slab model of the tetragonal ZrO₂ (110) surface (P42/nmc, free-standing, 6 cation layers), indexed with a = 3.6 Å, b = 3.6 Å, c = 5.2 Å, 1 × (O → 2 Cl) per 26 Å² surface cell on each side by PBEsol on r2SCAN+rVV10 geometries (remark: not checked against measurements; the bare film is only metastable; it may have no barrier to the lower form; only metastable) => total-energy change per oxygen atom of the bare film replaced by 2 Cl, with uptake of HCl and release of H₂O (exothermic if negative) -1.395 eV
a free-standing (001) film of 6 cation layers cut from tetragonal (P42/nmc) Hf0.5Zr0.5O2, indexed on a 3.6 × 3.6 × 5.2 Å cell, Hf and Zr in alternate planes, with 2 H2O taken up on each face per 26 Å² cell by r2SCAN on r2SCAN+rVV10 geometries (remark: the same calculation in r2SCAN+rVV10 missed its lab check; the bare film is only metastable; it may have no barrier to the lower form; only metastable) => total-energy change on adsorption per H₂O added to the pristine slab (negative if stabilizing) -1.286 eV